Calculated properties

We ran DFT (r2SCAN) on Sr2MgRh3As4 in P-4m2 and found that its K0 is 98 GPa. When CeScSb in I4/mmm is calculated with r²SCAN+rVV10, the mean atomic volume is 27.9 Å^3/atom.